Calculated properties

Task: estimate the a mean-field microkinetic model on optB88-vdW//rev-vdW-DF2 (worse than guessing on published processes) result for thermal atomic layer deposition of rhodium from [Rh(C2H4)2(acac)] and O3 on the Rh(111) surface (doses: 10 Pa for 2 s then 100 Pa for 10 s, with 5 s purges, acac: acetylacetonate) (remark: this model missed its lab check; depends on steps whose barriers are unknown; the model has no sink for the precursor's carbon, so any that stays limits growth; self-limited growth).
Answer: net per-cycle Rh growth at 200 °C 3.2 atoms/nm², net per-cycle Rh growth at 300 °C 3.4 atoms/nm² and net per-cycle Rh growth at 400 °C 4.4 atoms/nm²